Simulation summary

Calculations on Ga2Al5P6As (space group R3m) (at 4 GPa) with DFT-r2SCAN yield a volume per atom of 19.9 A^3/atom.